Simulation summary

monoclinic HfO2 [P21/c], S on O's site, on the O site with 3 Hf neighbours at a mean 2.08 Å, net spin 0 μB at charge +6 and 1 μB at charge +5, in a metastable form at charge +5
functional: hybrid DFT (HSE06)
remark: it has rearranged away from the named sites; the same atoms are lower as another defect; one charge is never the lowest (negative U); an unsure charge correction
mass-weighted displacement ΔQ between the charge states (+6/+5): 3.98 amu^½ Å
largest displacement of an atom between the charge states (+6/+5): 0.40 Å